Calculated properties

P42/nmc ZrO2(100) on F-43m BN(110)
functional: r²SCAN+rVV10 with HSE06 band edges
valence band lineup (ZrO2 measured from BN): -1.67 eV
conduction band lineup (ZrO2 measured from BN): -1.77 eV